Computed values

With r²SCAN+rVV10, we obtain for Al2ScLaO6 [P4/mmm] (under 3 GPa) a volume of 10 Å³ per atom.